Computed values

| Compound | Case | Method | Remark | γ_surf (mean of both faces, relative to the crystal and free O2 at 0 K) [J/m2] | Energy with respect to the bulk monoclinic (P21/c) phase and isolated O2 at 0 K [meV per cation] | Energy of the parent bulk crystal relative to the bulk monoclinic (P21/c) phase [meV per cation] | E_ads per O bound as peroxide (vs. bare film + O2, negative if favorable) [eV] | Absolute vacuum-level difference between the two surfaces [eV] |
|---|---|---|---|---|---|---|---|---|
| unsupported (110) nanosheet comprising 8 cationic layers of orthorhombic Pca21-ZrO2 | [001] polar axis, added O coverage of 3 per 37 Å² on each face, bound as peroxide | r²SCAN on r²SCAN+rVV10 geometries | not checked against measurements | 2.23 | 697.6 | 50.0 | 0.448 | 0.00 |